Simulation summary

According to PET-OMat-S (machine-learned potential), ScIn2AlN4 [R-3m] has a Voigt–Reuss–Hill shear modulus of 102.1 GPa, a polycrystalline Young's modulus (Hill) of 257.1 GPa, a stiffness matrix element C11 of 332.6 GPa, a stiffness matrix element C12 of 123.1 GPa, a stiffness matrix element C13 of 81.04 GPa and a stiffness matrix element C33 of 368.9 GPa.